DFT results

With r²SCAN, we obtain for Bi₇La₃ (space group Cmmm, orthorhombic) a formation energy of -0.7 eV/atom.
Calculations on Cd2SiS4 (space group I-4) with HSE yield a formation energy of -0.7 eV/atom.
With r2SCAN+rVV10, we obtain for La₅Si₂Bi₂ (space group Cmce, orthorhombic) a formation energy of -1.0 eV/atom.
With r²SCAN, we obtain for Sc₅S₂ (space group C2/c, monoclinic) a formation energy of -1.1 eV/atom.
With r²SCAN, we obtain for ZnBaGeSe₄ (space group Ama2, orthorhombic) a formation energy of -1.1 eV/atom.
With r²SCAN, we obtain for Co3Ni8 (space group C2/m) a formation energy of 0.0 eV/atom.
Calculations on Zn2VO4 (space group Imma) with r2SCAN+rVV10 yield a formation energy of -2.1 eV/atom.
With r²SCAN, we obtain for K2Ba2Pt (space group R-3m) a formation energy of -0.4 eV/atom.
Calculations on Al₉Pd₂La₃ (space group Immm, orthorhombic) with r²SCAN yield a formation energy of -0.6 eV/atom.
Calculations on Hg4CdAs2I4 (space group P21) with r2SCAN+rVV10 yield a formation energy of -0.3 eV/atom.
With r²SCAN, we obtain for KNb4O6 (space group P4/mmm) a formation energy of -2.5 eV/atom.
With r²SCAN, we obtain for Zr3NiH (space group Cmcm) a formation energy of -0.3 eV/atom.
With r2SCAN+rVV10, we obtain for Zn₉Mg₂Ac₃ (space group Immm, orthorhombic) a formation energy of -0.3 eV/atom.
Calculations on α-ZnP2 (space group P43212) with r2SCAN+rVV10 yield a formation energy of -0.3 eV/atom. In experiments on it, the formation enthalpy is -101.7 kJ/mol (tetragonal, 298 K).
With r²SCAN, we obtain for InAg₃Cs₂ (space group Pmma, orthorhombic) a formation energy of -0.1 eV/atom.
With r²SCAN, we obtain for Nb2Ru5SiB2 (space group P4/mbm) a formation energy of -0.7 eV/atom.
Calculations on Al₃Cu₂Ba (space group Cmcm, orthorhombic) with r²SCAN yield a formation energy of -0.3 eV/atom.
Calculations on PbZnVO4(OH) (space group P212121) with r2SCAN+U yield a formation energy of -1.9 eV/atom.
Calculations on Sc₂Y (space group R3̄m, rhombohedral) with r²SCAN yield a formation energy of 0.1 eV/atom.
With r2SCAN+rVV10, we obtain for VSbO₄ (space group Pnna, orthorhombic) a formation energy of -2.1 eV/atom.
Calculations on GaPtSr₂ (space group R3m, rhombohedral) with r²SCAN yield a formation energy of -0.7 eV/atom.
Calculations on YMgIn (space group P-62m) with r²SCAN yield a formation energy of -0.5 eV/atom.
Calculations on In₂ZnTeSe₃ (space group P2/m, monoclinic) with r2SCAN+rVV10 yield a formation energy of -0.6 eV/atom.
With r2SCAN+U, we obtain for V₂LuO₆ (space group P1̄, triclinic) a formation energy of -2.9 eV/atom.